{"compound": "P-for-Al substitution at the Σ5 (310)[001] symmetric tilt grain boundary in RuAl of CsCl type", "system": "substitutional at an Al site 2.6 Å from the GB plane, one solute per 0.84 nm²", "method": "r2SCAN", "remark": "not checked against measurements", "impurity segregation energy with respect to a substitutional lattice site in bulk RuAl (negative if bound) [eV]": 0.35}